Compound  Symmetry  System  Functional  Remark  Result
(001) AlPt6Y2 surface  C2/m, #12  12.0 Å film  EV93  -  DOS within ~0.2 eV of EF 0.453 states/eV per atom
Au10VNb  C2/m, #12  -  PBEsol+SOC  not the ground state; doubtful: the run may have ended in a false, metastable or unconverged electronic or spin state  DOS within ~0.4 eV of EF 0.799 states/eV per atom
AuKSe2  P4/mbm, #127  V_Se^{0}, 32-atom cell  r²SCAN  -  theoretical maximum bandgap in the neighbourhood of the Fermi energy 0.438 eV; theoretical energy gap between occupied and unoccupied states 0.438 eV
(001) Ag2Pd5 surface  C2/c, #15  10.7 Å film  HSE  -  DOS within ~0.2 eV of EF 0.843 states/eV per atom
(001) CrB-type yttrium monosilicide surface  Cmcm, #63  5.7 Å film  HSE  -  DOS within ~0.2 eV of EF 0.964 states/eV per atom
Zr3Mg  Fmmm, #69  -  GGA-PBEsol  -  volume 22 Å³ per atom
L12 Ir3Ti  Pm-3m, #221  Ag_Ti, 1 in 8  AM05  -  DOS within ~0.4 eV of EF 0.839 states/eV per atom
UHfN2  P4/mmm, #123  -  DFT-LDA  -  volume 12 Å³ per atom
Cr4MgS8  R-3m, #166  Ti_Cr (site 2 of 2), 1 in 8  GGA-PBEsol  -  DOS within ~0.4 eV of EF 0.457 states/eV per atom; spin polarization near EF 81.30 %; M_tot per cell 17.98 μ_B; largest atomic spin magnetic moment 2.559 μ_B
Sn4AlAg3Ca2  P-4m2, #115  V_Ca^{0}, 30-atom cell, from the pure elements  r²SCAN  -  formation energy 2.7 eV
Ir3Fe  Pm-3m, #221  Sn_Ir, 1 in 24  r2SCAN+rVV10  doubtful: it includes the strain energy of another functional's geometry  ΔE_sub 0.3 eV
Mn4VHf  F-43m, #216  Ta_Hf, 1 in 4  TM  -  DOS within ~0.4 eV of EF 1.345 states/eV per atom; spin polarization near EF 11.56 %
ScAsTe  P4/nmm, #129  -  optB88-vdW  -  DOS within ~0.4 eV of EF 0.320 states/eV per atom
PdCoB2  P2_1/c, #14  -  HISS  -  DOS within ~0.4 eV of EF 0.297 states/eV per atom
bismuth diselenide  C2/m, #12  two-dimensional crystal, 2 layers  HSE06+D3  -  cleaving energy 0.4 J/m²
sodium manganese orthosilicate  Pc, #7  Li_Na (site 1 of 2), 1 in 8  HSE  -  theoretical maximum bandgap in the neighbourhood of the Fermi energy 3.630 eV; theoretical energy gap between occupied and unoccupied states 3.630 eV; M_tot per cell 20 μ_B; largest atomic spin magnetic moment 4.521 μ_B
ZrTiNi2Si2  Amm2  -  r²SCAN  -  DOS within ~0.4 eV of EF 0.599 states/eV per atom
MgSnAt4  -  neutral Sn vacancy in a sheet, 36-atom cell  rMS-RPBEl  -  work function 5.4 eV
(100) CdBeSe2 surface  Pna2_1, #33  13.5 Å film  HISS  -  electron affinity (EA) 3.4 eV
USn3  Pm-3m  -  DFT-LDA  not the ground state  DOS within ~0.2 eV of EF 1.660 states/eV per atom; average Fermi velocity 2.136 10⁵ m/s
Sr2Ba3CdPb2Te8  C2/m  -  DFT-LDA  doubtful: it includes the strain energy of another functional's geometry  energy relative to the composition-weighted average of SrBa2PbTe4 and SrCd2PbTe4 in their P2/m forms 45.85 meV per atom
Ba2H3Br  P-3m1  S substituting for Br, 1 in 9  EV93  doubtful: the k-mesh, or the interpolation on it, may be too coarse  M_tot per cell 0.490 μ_B; largest atomic spin magnetic moment 0.024 μ_B
(110) AuV2S4 surface  Imm2, #44  6.1 Å film  r2SCAN+SOC  -  DOS within ~0.2 eV of EF 0.279 states/eV per atom
(100) Ti2HfC surface  Cmmm, #65  4.6 Å film  r²SCAN  -  work function 4.0 eV
Ir3Mn3Zr3Si2Ge  Imm2, #44  -  GGA-PBEsol  -  enthalpy of formation -0.5 eV per atom
Sc4O  Pm-3m, #221  Hf_Sc (12-fold site), 1 in 32  r²SCAN  -  DOS within ~0.4 eV of EF 1.354 states/eV per atom
AgPd2Sc  P4/mmm, #123  Cd_Ag, 1 in 8  r²SCAN  -  a-axis lattice constant 4.154 Å; c 3.795 Å; doped-site bond distance d_avg, averaged over the 12 nearest neighbours 2.875 Å; lattice volume change on a per-atom basis 0.841 %
(010) PbCsAs surface  R3m, #160  15.3 Å film  HISS  -  electron affinity (EA) 2.3 eV
palladium  -  Ge_Pd, 1 in 27  r2SCAN-L  doubtful: it includes the strain energy of another functional's geometry  ΔE_sub -1.5 eV
Al2RhZr  P4/mmm, #123  Sn_Al, 1 in 16  OFR2  -  DOS within ~0.4 eV of EF 0.560 states/eV per atom
Heusler Co2MnGe  -  Zn_Ge, 1 in 8  GGA-PBEsol  -  ΔE_sub 0.7 eV
(100) Al5PSb4 surface  I-4, #82  19.0 Å film  GGA-PBEsol  -  surface energy 1.0 J/m²